DFT results

compound & space group & system & theory & remark & result \\
\hline
ZrTi3Se8 & P-4m2 & +1% biaxial strain in the (100) plane & MACE-MPA-0 (machine-learned potential) & - & strain energy per atom 0.721 meV/atom; mean in-plane stress σ$_{∥}$ (positive = tensile) 0.457 GPa \\
Ta$_{2}$GeC & P3m1 & - & DFT-LDA & - & total density of states (TDOS) at E$_{F}$ 0.587 states/eV per atom; average v$_{F}$ 3.402 10⁵ m/s \\
AuCuGa4 & Pmn21 & - & DFT (PBEsol) & - & V/N 16.3 Å³ per atom \\
Ru$_{2}$CoNiSi$_{8}$ & P2/m & - & PET-OMat-S (machine-learned potential) & without LO-TO splitting & highest optical phonon frequency at Γ 355 1/cm \\
Pb2ZrGeO6 & Pmm2 & - & DFT (PBE) & - & hole effective mass (harmonic mean over directions) 0.503 m0 \\
titanium carbide & P6$_{3}$/mmc & - & MACE-MPA-0 (machine-learned potential) & - & lowest optical phonon frequency at Γ (imaginary shown as negative) 270.2 1/cm \\
MgZnO$_{2}$ & P3m1 & ε_[1$\bar{1}$00] = -0.5%, uniaxial & DFT (PBE) & - & strain energy per atom 0.138 meV/atom; stress along the uniaxial loading direction (positive for tension) -0.622 GPa \\
α-silicon nitride & P31c & +1.6% axial strain along [0001] at fixed cross-section & DFT (PBEsol) & - & hole effective mass (harmonic mean over directions) 1.458 m0; strain energy per atom 3.523 meV/atom; stress along the uniaxial loading direction (positive for tension) 6.834 GPa \\